Computed values

* fluorine-passivated Si(100)-2×1 surface with one fluorine atom on each dimer atom, etch step F2(g) → F (on a further Si) + F (on the site's neighbour Si and the site's own Sn), with the surface's Si-Sn (the named bond) parted (the first reaction of F2 near the Sn-Si back bond of (*Si)2SnF2; once the site has reacted with 1 F2; Sn in place of the reacting Si atom), simulation box with 1.18 nm² in-plane area: HSE06-D3(BJ)//r2SCAN+rVV10 (remark: not checked against measurements) energy change on adsorption of the intact reactant (negative if bound) -0.03 eV, ΔE (separated reactants → product) -5.50 eV
* amorphous SiO2 carrying 2.1 O-bound trimethylsilyl groups and 2.1 OH on each square nanometer, etch step (*O)3Si(OSi(CH3)3) + HF(g) → (*O)3SiF + Si(CH3)3(OH)(g) (HF replacing OSi(CH3)3), reaction site: Si, initial bonds to O: 1.59, 1.61, 1.65 and 1.65 Å, bond broken: 1.59 Å, cell area: 1.45 nm²: HSE06-D3(BJ)//r2SCAN+rVV10 with a CCSD(T) cluster correction (remark: not checked against measurements; one patch of a glass that a learned potential made; one site of one small amorphous model) energy change on adsorption of the intact reactant (negative if bound) -0.39 eV, E_rxn (non-interacting products minus non-interacting reactants) 0.25 eV, ΔE_rxn from isolated reactants to adsorbed products (before desorption) -0.35 eV, energy required to desorb the volatile reaction product 0.60 eV